When Ir₂NiO₅ in Pmn2₁ is calculated with r2SCAN+U, the mean atomic volume is 10 A^3/atom. We ran r²SCAN on Pd₄NiCa in P6̄m2 and found that its mean atomic volume is 17 A^3/atom. When Lu₄O₅ in C2/m is calculated with r²SCAN, the mean atomic volume is 15 A^3/atom. When Ga2TaO3 in P4/nmm is calculated with r²SCAN, the mean atomic volume is 17 A^3/atom. We ran r2SCAN+rVV10 on Fe₃W₂Ge in P6₃/mmc and found that its mean atomic volume is 13 A^3/atom. We ran r²SCAN on Mn2CoGa2 in I4/mmm and found that its mean atomic volume is 13 A^3/atom. We ran r2SCAN+rVV10 on AgP₃ in I4̄2d (no spin) and found that its mean atomic volume is 19 A^3/atom. We ran r²SCAN on GaAuGeO₅ in Pmma and found that its mean atomic volume is 13 A^3/atom. We ran r2SCAN+rVV10 on PbCdO₄H₂ in P2₁/c and found that its mean atomic volume is 11 A^3/atom. When Nb5S8 in P312 is calculated with r2SCAN+rVV10, the mean atomic volume is 18 A^3/atom. When Cr₅B in Cmcm is calculated with r²SCAN, the mean atomic volume is 11 A^3/atom. When Bi₂GeSe₅ in P2₁/m is calculated with r2SCAN+rVV10, the mean atomic volume is 28 A^3/atom. When TiCuTeO₅ in P1̄ is calculated with r2SCAN+rVV10, the mean atomic volume is 12 A^3/atom. We ran r²SCAN on In₂Pt₅Ba in Amm2 and found that its mean atomic volume is 20 A^3/atom. When AlVO(BO3) in P21/c is calculated with r2SCAN+U, the mean atomic volume is 9 A^3/atom. When Si₂CO₂ in Pnma is calculated with r2SCAN+rVV10, the mean atomic volume is 11 A^3/atom. We ran r²SCAN on GaFe₂Mn₂Ge in P3m1 and found that its mean atomic volume is 13 A^3/atom. We ran r2SCAN+rVV10 on GeSb2S7 in P-1 and found that its mean atomic volume is 26 A^3/atom. We ran r2SCAN+rVV10 on ZnHg₂O₃ in P2₁ and found that its mean atomic volume is 16 A^3/atom. When RuZr₃O in Cmcm is calculated with r²SCAN, the mean atomic volume is 17 A^3/atom. We ran r2SCAN+rVV10 on ScLaC₂ in P2₁/m and found that its mean atomic volume is 18 A^3/atom. We ran r2SCAN+U on Mn2MoF7 in C2221 and found that its mean atomic volume is 13 A^3/atom. We ran r2SCAN+rVV10 on NiN₂O₂F₄ in Pnnm and found that its mean atomic volume is 11 A^3/atom. When Cs3MgInSn3 in Pm is calculated with r²SCAN, the mean atomic volume is 47 A^3/atom.